{"compound": "N2TaTi", "space_group": "I41/amd", "system": "vanadium hopping between interstitial positions, chemically ordered alloy", "method": "optB86b-vdW on r2SCAN geometries", "remark": "not checked against measurements", "migration energy for three-dimensional diffusion [eV]": 0.81, "transition-state solution energy of V, highest saddle, vs. elemental bulk V [eV]": 7.19}
{"compound": "Al3Nb", "space_group": "I4/mmm", "system": "Cd substituting for Al (CdAl), most favorable crystallographically distinct site", "method": "r2SCAN meta-GGA", "remark": "not checked against measurements", "Cd impurity formation energy, referenced to bulk Cd and bulk Al [eV]": 1.28}
{"compound": "amorphous InGaZnO_x (In/Ga/Zn molar ratio 1/2/1)", "system": "Ga atom (bonded to 4 O at 1.78 to 1.87 Å), no defects, quench #5", "method": "r2SCAN with semicore states", "remark": "such values missed their lab check; a learned potential made the glass", "nuclear quadrupole coupling constant C_Q of ⁷¹Ga [MHz]": 20.4}
{"compound": "hydroxylated α-cristobalite SiO2(101) (single silanols, 4.9 OH/nm²)", "system": "N atom (in CH6AlN2; bonded to 2 H and N, and to Si of the surface) of the adsorbed product of the step O-AlMe2* + N2H4 → O-AlMe(NHNH2)* + CH4 (earlier: AlMe3 monomer binds at O-H and loses Me as CH4), adsorbed at a surface density of 0.61 × 10¹⁴ per cm²", "method": "r2SCAN ΔSCF on r2SCAN+rVV10 geometries", "remark": "its lab check passed, but had no case like this; the product may have lower forms", "binding energy E_b of the nitrogen 1s level with respect to the vacuum level of the surface without adsorbates (calibrated to one measured line) [eV]": 407.13}
{"compound": "amorphous Ga-Zn oxide (Ga:Zn = 1:5)", "system": "metal atom (of those within 4 Å) whose 1s level changes most at an O vacancy (charge +2)", "method": "r2SCAN ΔSCF", "remark": "not checked against measurements; a learned potential made the glass; some sites include a lasting rearrangement of the glass", "intersite spread in the chemical shift of the Ga 2p photoelectron binding energy (1σ, restricted to the 4 sites where that atom is Ga) [eV]": 0.30, "intersite spread in the chemical shift of the Zn 2p photoelectron binding energy (1σ, restricted to the 25 sites where that atom is Zn) [eV]": 0.41}
{"compound": "pristine α-Al2O3(0001)", "system": "In atom (bonded to 3 Cl, and to 3 O of the surface) of intact adsorbed InCl3, adsorbed at a surface density of 0.73 × 10¹⁴ per cm²", "method": "r2SCAN ΔSCF on r2SCAN+rVV10 geometries", "remark": "not checked against measurements", "shift in In 3d5/2 core ionisation energy relative to indium attached to 3 Cl in InCl3 gas [eV]": -2.06, "In 3d5/2 CLS in the initial-state approximation, relative to In bonded to 3 Cl in an isolated InCl3 molecule [eV]": -0.90, "In 3d5/2 core-level shift minus its initial-state part, relative to In bonded to 3 Cl in gas-phase InCl3 [eV]": -1.16}
{"compound": "the aqueous reaction SiF2(NH2)(N(SiH3)2) + H2O2 → SiF2(NH2)(OOH) + SiH3(NHSiH3)", "system": "undissociated molecules at 1 mol/L in pure water, no explicit solvent", "method": "DLPNO-CCSD(T)/CBS//B3LYP-D4 plus ωB97M-V/SMD solvation", "remark": "checked against only a few measurements", "Gibbs free energy of reaction at 25 °C [kJ mol⁻¹]": -11.9}
{"compound": "Sn–O bond-breaking reaction between HF2⁻ and SnF3-OSi(OH)3 (tin silicate in the cluster approximation) under aqueous conditions", "system": "3 added explicit waters, c(etchant) = 1 mol/L, via initial addition of the new group to the metal", "method": "r2SCAN-D4/SMD//B3LYP-D4", "remark": "this method missed its lab check; the change with temperature is unreliable; the metal has fewer neighbors than in many solids, so may react far more easily than its film; the metal may hold too few waters; ωB97M-V's barriers on metals are below measured ones; forms with a further bridge, which can be much lower, were left out", "log10 k (Eyring, per bond, k in s⁻¹, 80 °C, 1 M etchant)": 4.8}
{"compound": "rutile GeO2", "system": "vanadium substituting for Ge, charge 0, spin 1/2, about D2h symmetry, nucleus: Ge with 6 O at 1.88 to 1.91 Å, 3.43 Å from the atom with the most spin, mean of 4 alike", "method": "DD-PBE0 on HSE06 geometries", "remark": "the isotropic part lacks core polarization", "isotropic component of the germanium-73 hyperfine tensor [MHz]": -5.07, "⁷³Ge dipolar hyperfine constant T (A∥ = a_iso + 2T) [MHz]": -0.25}
{"compound": "clean Rh(111) surface after uptake of 8.0 Cl atoms/nm²", "system": "reaction HCl(g) → Cl(surface) + 1/2 H2(g), 0.75 nm² surface cell", "method": "RPBE//r2SCAN+rVV10", "remark": "r2SCAN+rVV10 missed its lab check; r2SCAN+rVV10's magnetism here may be an artefact", "mean reaction energy between zero coverage and this coverage [eV]": -0.30}
{"compound": "H2O2/F⁻ oxidation of the Ge-H bond in the SiGe cluster model GeH2(SiH3)-H, in water", "system": "3 extra explicit H2O, preassociated etchant at 1 mol/L, concerted oxidation", "method": "ωB97M-V/SMD//B3LYP-D4", "remark": "this method missed its lab check; probably too high, as this functional overestimates saddles with a long O-O bond", "G_TS − G_reactants (separated reactants) for forming Ge-O and H-O, breaking Ge-H and O-O and transferring H, at 25 °C [kJ mol⁻¹]": 164.9}
{"compound": "bare Ge(100), with buckled dimers (p(2×2))", "system": "N atom (in C6H18HfN3; bonded to 2 C, and to Ge of the surface) of the adsorbed product of the step Hf(NMe2)3* → Hf(NMe2)2* + NMe2* (earlier: Hf(NMe2)4 dissociates at its bond to NMe2), coverage 0.78 per nm²", "method": "r2SCAN on r2SCAN+rVV10 geometries", "remark": "the product may have lower forms", "Bader atomic charge q(N) in the electronic ground state [e]": -1.28, "Bader charge on N in the core-hole state, including the charge of the hole [e]": -1.21, "Bader electrons gained by the adsorbate upon core-hole creation (overestimates the charge transfer)": 0.38}
{"compound": "a-InGaZnO4 (low density, 4.75 g/cc)", "system": "O atom (bonded to 1 In and 2 Ga; 2.35 Å from the defect) at an O vacancy holding one H (charge -1; as H on metal; the missing O was bonded to 2 In, 1 Ga and 1 Zn; nearest metals In at 1.7 Å, Ga at 2.0 Å, In at 2.4 Å, Zn at 2.7 Å and Zn at 3.4 Å)", "method": "r2SCAN meta-GGA", "remark": "not checked against measurements; a learned potential made the glass; it may ionize in a larger cell; metals trap two of the electrons, and in HSE06 such forms are almost never as stable as charge +1; without the cell's charged background, about 0.2 eV higher per unit of positive charge; with the core hole its sign may differ", "O 1s binding energy shift in the initial-state approximation, relative to the O mean in the pristine film [eV]": 0.22, "initial-state ΔBE(O 1s) vs. the same atom without the defect [eV]": 0.10}
{"compound": "abstraction reaction SiCl(CH3)3 + Br → SiCl(CH2)(CH3)2 + HBr in the gas phase", "method": "transition-state theory with Eckart tunneling on PBE0-D3(BJ)//ωB97X-D3(BJ)", "remark": "a lower saddle may exist", "log10 k_HPL at 100 °C (k in cm³/molecule/s)": -17.2, "log10 k_HPL at 200 °C (k in cm³/molecule/s)": -15.9, "log10 k_HPL at 300 °C (k in cm³/molecule/s)": -15.1, "log10 k_HPL at 400 °C (k in cm³/molecule/s)": -14.4}
{"compound": "reaction Cu(CF3C(O)CC(CF3)O)(cod)* → Cu(cod)* + CF3C(O)CC(CF3)O* on Cu(111)", "system": "cod: 1,5-cyclooctadiene", "method": "r2SCAN+rVV10//rev-vdW-DF2", "remark": "the same calculation in rev-vdW-DF2 missed its lab check; no saddle, as the path falls straight to the products; the top lies below the separated reactants or products", "forward barrier on the proposed reaction coordinate, measured from the adsorbed reactant [eV]": -0.13}
{"compound": "hydrogen-terminated silicon (111) surface with one H on each topmost atom", "system": "recoil ejection of H from the surface, one trajectory, outermost H atom with 1 H-Si bond to the surface given 4.932 eV at 50° from the outward surface normal, random unshadowed azimuth, cell area 1.15 nm², T = 0 K", "method": "r2SCAN molecular dynamics", "H restoring force (t = 3.13 fs) [eV/Å]": 2.50, "H restoring force (t = 8.26 fs) [eV/Å]": 0.44, "H restoring force (t = 16.69 fs) [eV/Å]": 0.10, "H restoring force (t = 27.03 fs) [eV/Å]": 0.04, "H restoring force (t = 38.65 fs) [eV/Å]": 0.02, "H restoring force (t = 50.87 fs) [eV/Å]": 0.01}
{"compound": "clean AlN(10-10) surface", "system": "Ga atom (bonded to 3 C, and to N of the surface) of intact adsorbed GaEt3, adsorbed at a surface density of 1.08 × 10¹⁴ per cm²", "method": "r2SCAN on r2SCAN+rVV10 geometries", "remark": "at best metastable, as a reacted form is lower", "Bader atomic charge q(Ga) in the electronic ground state [e]": 1.32, "Bader charge on Ga in the core-hole state, including the charge of the hole [e]": 1.56, "Bader electrons gained by the adsorbate upon core-hole creation (overestimates the charge transfer)": 0.25}
{"compound": "CSi", "space_group": "F-43m", "system": "Al_i at the 90° C-core Shockley partial, Burgers vector 1/6⟨112⟩, line along ⟨110⟩, glide plane (111), core structure: glide set, with the double-period reconstruction, one defect per 12.3 Å of line", "method": "HSE06 on r2SCAN geometries", "remark": "not checked against measurements", "most stable charge state at the dislocation core with the Fermi level at mid-gap [e]": 1, "most stable charge state in the bulk with the Fermi level at mid-gap [e]": 3, "(+3/+1) transition level above the bulk valence band maximum for the defect at the dislocation core [eV]": 0.75, "(+1/-1) transition level above the bulk valence band maximum for the defect at the dislocation core [eV]": 2.06}
{"compound": "amorphous In-Ga oxide (In:Ga = 2:1)", "system": "O atom (bonded to 3 In and 1 Ga; 3.31 Å from the defect) at an O vacancy (charge +2; the missing O was bonded to 2 In and 1 Ga; nearest metals In at 2.2 Å, In at 2.2 Å, Ga at 2.9 Å, In at 3.1 Å and Ga at 3.2 Å)", "method": "LAK on r2SCAN geometries", "remark": "such values missed their lab check; a learned potential made the glass; the sign means little, as η is near 1", "nuclear quadrupole coupling constant C_Q of ¹⁷O [MHz]": -2.22}
{"compound": "cell of 16 MgO formula units in the NaCl structure with 12 Be substituting for Mg", "system": "most stable configuration found, fully relaxed, C2/m symmetry, pseudocubic a ≤ b ≤ c", "method": "DFT (PBEsol)", "remark": "the same calculation in PBEsol on the r2SCAN+rVV10 structure missed its lab check; the rock-salt cell is probably only metastable; the structure is a saddle, not a minimum", "ε_∞,aa": 3.49, "bb component of the electronic dielectric tensor": 3.49, "ε_∞ along c": 3.52}
{"compound": "amorphous Al2O3 on amorphous In3GaZn2O8", "system": "Al atom (bonded to 5 O at 1.82 to 2.06 Å; 2.3 Å from the defect's centre; 5.5 Å into the amorphous Al2O3 from the other interface) at an O vacancy (charge +2; 4.2 Å into the amorphous Al2O3 from the interface) in a stack", "method": "HSE06 ΔSCF", "remark": "atoms' shifts narrowly missed their lab check; one small model of the interface; includes a wider rearrangement of the stack; an unsure alignment; the frozen core made Al's shifts 12% off in test molecules", "Al 2p binding energy shift with respect to the same atom without the defect [eV]": 0.74}
{"compound": "proton dissociation step [Ce(HO2)(H2O)7]^3+ <=> [Ce(O2)(H2O)7]^2+ + H^+ in water", "system": "ligand, in any protonation state: peroxide", "method": "ωB97M-V/C-PCM//B3LYP-D4 with no outer waters and a literature proton hydration energy", "remark": "the same calculation in ωB97M-V/SMD missed its lab check", "ionisation constant pKa at 25 °C": -13.9}
{"compound": "Mg diffusion along the Σ5 (001) twist grain boundary in fcc Al", "method": "RPBE", "remark": "the same calculation in r2SCAN missed its lab check", "migration energy of the Mg–vacancy pair on Al sites along [310] [eV]": 0.47, "migration energy of the Mg–vacancy pair on Al sites along [-130] [eV]": 0.50, "magnesium interstitial or interstitialcy migration barrier in the [310] direction [eV]": 0.68, "magnesium interstitial or interstitialcy migration barrier in the [-130] direction [eV]": 0.68}
{"compound": "clean Nb(110) single-crystal surface", "system": "ordered monolayer of the amine C8H19N (R-NH2 → RNH2*, R = octyl), 4.34 × 10¹⁴ molecules/cm², 1 per cell", "method": "rev-vdW-DF2", "remark": "not checked against measurements", "SAM formation energy per molecule vs the unfunctionalized surface and gas-phase precursor (negative if exothermic) [eV]": -1.51, "areal reaction energy ΔE/A (uncoated surface and gas as reference, ΔE < 0 favorable) [eV/nm²]": -6.6, "work function Φ of the uncoated substrate [eV]": 4.68}